Calculated properties

DFT-PBEsol gives orthorhombic Cs2 Pd1 S2 (Cmc21) (-2.4% biaxial strain in the (100) plane) an average volume per atom of 27.8 Å³/atom.
DFT-PBEsol gives hexagonal Cd1 Ge2 Mn3 (P6/mmm) an average volume per atom of 15.8 Å³/atom.
DFT-PBEsol predicts that trigonal C1 Si2 Sn9 (P3m1) has an average volume per atom of 28.6 Å³/atom.
DFT-PBEsol gives monoclinic Au2 Mg1 S2 Se2 Si1 (C2) an average volume per atom of 22.3 Å³/atom.
DFT-r2SCAN predicts that trigonal Cl6 Cr1 Mg1 Rb1 (P312) (no spin) has an average volume per atom of 27.8 Å³/atom.
SevenNet-l3i5 (machine-learned potential) predicts that tetragonal Al1 Fe3 (I4/mmm) (-2% biaxial strain in the (001) plane) has an average volume per atom of 12.0 Å³/atom.
DFT-r2SCAN gives orthorhombic Ag2 S1 Se1 Tl2 (Ima2) an average volume per atom of 24.9 Å³/atom.
PET-OMAD-S+D3(BJ) (machine-learned potential) predicts that C18H12Br4 (P-1) has an average volume per atom of 11.9 Å³/atom.
DFT (LDA) predicts that rhombohedral Hf2 Ir1 Mn3 (R-3m) (spins 120° order) (remark: doubtful) has an average volume per atom of 13.9 Å³/atom.
DFT (LDA) gives Sc2SeTe2 (R-3m) (+2.4% biaxial strain in the (0001) plane) an average volume per atom of 26.2 Å³/atom.
DFT-PBEsol gives trigonal In1 O3 Sn1 (P-31m) an average volume per atom of 17.1 Å³/atom.
HISS gives hexagonal In3 Pd2 Pt1 Zr3 (P-62m) an average volume per atom of 19.3 Å³/atom.